First-principles data

compound & symmetry & method & result \\
\hline
Mn6Si3Ge & R3m & MACE-MPA-0 (machine-learned potential) & mean atomic volume 13.1 Å^3/atom \\
trigonal MoZrSnSe6 & P3m1 & rVV10 & mean density of states in a window of roughly ±0.2 eV centred on EF 0.300 states/eV per atom \\